Simulation summary

formula, functional, remark, result
amorphous B0.37Si0.32Y0.31O1.66, r2SCAN+rVV10, a learned potential made the glass, mass density ρ_m 3.336 g/cm^3; elastic modulus (E) 73.6 GPa; mean coordination of the cations 4.50; avg. bond length 1.884 Å; formation energy per atom (E_form) -3.11 eV per atom
amorphous Ge21Sb15Se35Te29, r2SCAN with HSE06's shift, "a learned potential made the glass; this method failed a lab check: Tauc gap, between like materials", theoretical optical gap E_opt from Tauc extrapolation 1.01 eV
amorphous Zr73Al27, DFT-r2SCAN, a learned potential made the glass, mass density ρ_m 5.734 g/cm^3; average coordination number 12.1; avg. bond length 3.117 Å; formation energy per atom (E_form) -0.164 eV per atom
amorphous Sb35Ge15Se50, r2SCAN with HSE06's shift, a learned potential made the glass, index of refraction (n) for 1550 nm light 3.812
"amorphous HfZrYOxNy (Hf:Zr:Y = 71:20:9, O:N = 50:50)", r2SCAN+rVV10, a learned potential made the glass, mass density ρ_m 8.612 g/cm^3; elastic modulus (E) 147 GPa; mean coordination of the cations 5.84; avg. bond length 2.159 Å; formation energy per atom (E_form) -2.67 eV per atom
amorphous Si54B46 oxynitride with 10% N, r2SCAN with HSE06's shift, a learned potential made the glass, theoretical optical gap E_opt from Tauc extrapolation 5.82 eV; index of refraction (n) for 633 nm light 1.501
amorphous La0.45Sc0.45Hf0.1O1.55, DFT-r2SCAN, a learned potential made the glass, static relative permittivity ε_r 24.8
amorphous Ge0.5S0.3Sb0.2, r2SCAN with HSE06's shift, "a learned potential made the glass; this method failed a lab check: Tauc gap, between like materials", theoretical optical gap E_opt from Tauc extrapolation 0.358 eV